DFT results

MnNiSi2 (space group P21) / r²SCAN / largest atomic moment: 1.69 μB / magnetisation: 0.00 T / size of the spin polarisation at Fermi level: 0.00 % / lead of parallel spins over the best other order: -29 meV per magnetic atom